Simulation summary

Compound, System, Functional, Remark, Result
magnesium oxide MgO, "H at an interstitial site neighboring H at an interstitial site, charge -1, spin 1/2, about D2h symmetry, nucleus: O with 4 Mg at 1.90 to 2.04 Å and 2 H at 2.02 Å, 2.02 Å from the atom with the most spin, mean of 2 alike", r2SCAN on HSE06 geometries, this charge is never the stable one; in a test radical the isotropic part was over 25% off the all-electron value, ¹⁷O isotropic hyperfine coupling constant 1.73 MHz; anisotropic ¹⁷O hyperfine coupling constant b (A∥ = a + 2b) -6.22 MHz
an isolated pair of neutral Li and Sr atoms, "lowest electronic state found, spin-unrestricted", scalar-relativistic r2SCAN, -, total spin squared ⟨S²⟩ at an interatomic distance of 0.35 Å 3.77; total spin squared ⟨S²⟩ at an interatomic distance of 0.4 Å 3.76; total spin squared ⟨S²⟩ at an interatomic distance of 0.45 Å 3.76; total spin squared ⟨S²⟩ at an interatomic distance of 0.5 Å 3.76; total spin squared ⟨S²⟩ at an interatomic distance of 0.6 Å 3.76; total spin squared ⟨S²⟩ at an interatomic distance of 0.7 Å 3.76
amorphous In-Ga-Zn-O (In:Ga:Zn = 2:2:1), "In atom (bonded to 6 O; 2.95 Å from the defect) at interstitial H (charge +1; as a hydroxyl; nearest metals Ga at 2.3 Å, Zn at 2.5 Å, Zn at 2.9 Å, In at 3.0 Å and In at 3.1 Å)", HSE06 on r2SCAN geometries, "such values missed their lab check, which had only other elements; a learned potential made the glass", nuclear quadrupole interaction constant C_Q(¹¹⁵In) 185 MHz
H2O on substrate-free monolayer h-BN, "undissociated, 0.74 molecules/nm²", rev-vdW-DF2//r2SCAN+rVV10, not checked against measurements, E_ad (negative values indicate attraction to the surface) -0.13 eV